Simulation summary

one calcium atom on an unsupported InSe monolayer with one selenium vacancy on the upper side, saddle-point geometry for through-sheet diffusion / r2SCAN+rVV10 / sheet distortion energy (E_dist): 2.93 eV